Simulation summary

crystal  space group  functional  mean distance between the cadmium site and the 12 closest atoms [Å]
Pd2Cd  C2/m  r2SCAN meta-GGA  2.860
Cd7Al3  C2/m  r2SCAN meta-GGA  3.076
Cd5Al2  C2/c  r2SCAN meta-GGA  3.106
AgCuCd4  C2/m  r2SCAN meta-GGA  3.015